DFT results

alpha-gallium nitride, potassium incorporated on the gallium sublattice (K_Ga) / r2SCAN with HSE06 band edges / (1+/0) donor level above the valence band: 0.89 eV / (1+/0) donor level below the conduction band: 2.31 eV / (1-/2-) double acceptor level above the valence band: 1.75 eV / (1-/2-) double acceptor level below the conduction band: 1.44 eV
TaIr2.25Co0.75 (Pm-3m), chemically disordered alloy / r²SCAN / average sphere-integrated spin moment magnitude per Ta atom: 0.09 μ_B / average sphere-integrated spin moment magnitude per Co atom: 1.24 μ_B